DFT results

crystal	symmetry	system	method	remark	result
triclinic Mg$_2$Cd$_4$Te$_3$Se$_3$	P1	-	DFT-HSE06	-	ρ 4.952 g/cm^3; nearest-neighbor distance averaged over all atoms 2.664 Å; a-axis length 7.707 Å; unit-cell edge length b 7.710 Å; c lattice constant 7.714 Å; mean nearest-neighbour (NN) distance of tellurium for a coordination number of 4 2.811 Å
trigonal lanthanum bismuth sulfide La$_3$Bi$_2$S(11-20)	P-3m1	6.7 Å thin film	DFT-PBEsol	-	electronic DOS in a window of about ±0.2 eV centered on the Fermi energy 0.529 states/eV per atom
tetragonal Sc$_4$ZrAg$_5$ intermetallic	P4/mmm	(101) face, 9.9 Å thin film	r2SCAN+SOC	doubtful: it includes the strain energy of another functional's geometry	surface energy γ 1.50 J/m2
tetragonal CaMgGa$_2$ intermetallic	P4/mmm	Pb$_\text{Ga}$, substitution level 1/16	DFT-HSE06	-	electronic DOS in a window of about ±0.4 eV centered on the Fermi energy 0.300 states/eV per atom
Ga2Al2NP3	R3m	(11-20) surface, 9.2 Å film	HISS	-	calculated energy gap 2.24 eV
orthorhombic ordered GaP$_{0.2}$As$_{0.6}$Sb$_{0.2}$(010)	Imm2	8.1 Å thin film	DFT-HSE06	doubtful: it includes the strain energy of another functional's geometry	surface energy γ 0.63 J/m2
Mg5Rh4Pt	P4/mmm	(110) surface, 8.7 Å film	PET-MAD-S 1.6 (machine-learned potential)	-	surface energy γ 1.73 J/m2
monoclinic titanium ruthenium oxide TiRu$_3$O$_8$	P2/m	V$_\text{O}^{0}$ (site 1 of 4), relative to the pure elements, supercell of 48 atoms	MACE-MPA-0 (machine-learned potential)	-	formation energy E$_f$ 3.00 eV
tetragonal Y$_2$ScZn intermetallic	P4mm	Zn$_\text{i}^{0}$, relative to the pure elements, supercell of 32 atoms	DFT-HSE06	doubtful: it includes the strain energy of another functional's geometry	formation energy E$_f$ 0.64 eV
trigonal TlCdSbCl$_6$(11-20)	P312	13.7 Å thin film	HSEsol	-	calculated E$_g$^dir 4.086 eV
orthorhombic Ga$_3$Al$_4$As$_6$Sb	Imm2	-	GW (G0W0@r2SCAN)	-	calculated width of the largest electronic gap close to E$_F$ 1.599 eV; calculated energy gap between occupied and unoccupied states 1.599 eV
tetragonal LaIrAl$_3$ intermetallic	I4mm	(100) face, 6.4 Å thin film	DFT-PBEsol	-	work function φ 3.85 eV
orthorhombic W$_5$Ag$_3$ intermetallic	Immm	(100) face, 6.7 Å thin film	DFT-HSE06	doubtful: the cells may differ in a second way, such as a distortion that only some of them made, so their differences needn't come from the stated change	work function φ 4.41 eV
orthorhombic yttrium palladium silicide YPd$_2$Si(100)	Pnma	7.3 Å thin film	DFT-r2SCAN	-	nearest-neighbor distance averaged over all atoms 2.552 Å; geometric slab thickness excluding atomic radii 5.888 Å; shortest nearest-neighbor distance 2.409 Å
rhombohedral Ga$_4$AlN$_2$P$_3$(11-20)	R3m	5.4 Å thin film	DFT-r2SCAN	-	CBM depth below vacuum 4.38 eV
monoclinic rubidium thallium indium iodide RbTlIn$_2$I$_4$	P2/m	Cd$_\text{Tl}$, substitution level 1/4	PET-OMAD-S (machine-learned potential)	-	substitution energy 1.23 eV